First-principles data

Task: estimate the LDA result for ordered GaTe0.25Se0.75 (space group P3m1, No. 156) (+1.5% [11-20] uniaxial strain).
Answer: volume 25.4 Å³/atom

Task: estimate the r2SCAN result for RhGe (space group Pnma, No. 62).
Answer: density of states within about 0.4 eV of the Fermi level 0.405 states/eV per atom

Q: What does PBE give for a two-dimensional (2D) nanosheet of Hf3SnSSe7?
A: The ionization potential is 5.84 eV.

Q: What does PBEsol give for TiSi2C2Sn (space group P3m1) (at 8 GPa)?
A: The density of states within about 0.2 eV of the Fermi level is 0.425 states/eV per atom and the largest spin moment on one atom is 0.154 μB.